compound, symmetry, case, theory, remark, result
cadmium lead oxide CdPbO2, -, "nanosheet, biaxial strain ε∥ = -2%", rev-vdW-DF2, -, directionally averaged hole effective mass (harmonic mean) 0.669 mₑ; strain energy 7.435 meV per atom; mean in-plane 2D stress (positive = tensile) -1.202 N/m
potassium lanthanum titanium oxide KLaTi2O6, "P4/mmm, no. 123", lattice parameters set to KLaHf2O6 values, GGA-PBE, doubtful, directionally averaged hole effective mass (harmonic mean) 1.614 mₑ
chalcostibite-type CuSbSe2, -, -, GGA-PBE, -, directionally averaged hole effective mass (harmonic mean) 1.080 mₑ
cubic BaSnO3, Pm-3m, -1% uniaxial strain along [001], GGA-PBEsol, doubtful, directionally averaged hole effective mass (harmonic mean) 0.967 mₑ
HfSi2N4, Cc, -, GGA-PBE, doubtful, directionally averaged hole effective mass (harmonic mean) 2.643 mₑ
ordered GeS1.5Se0.5, -, "nanosheet, lattice parameters set to Sn2S3Se values", r2SCAN meta-GGA, -, directionally averaged hole effective mass (harmonic mean) 0.550 mₑ
SiO2, "Pccn, no. 56", "(100) plane strained biaxially by +3%, remaining dimensions unchanged", optB88-vdW, -, directionally averaged hole effective mass (harmonic mean) 2.598 mₑ; strain energy 18.46 meV per atom; mean in-plane stress σ∥ (positive = tensile) 6.942 GPa
calcium lead tin oxide Ca2PbSnO6, "I4/m, no. 87", at 6 GPa, PBE+D3, doubtful, directionally averaged hole effective mass (harmonic mean) 1.566 mₑ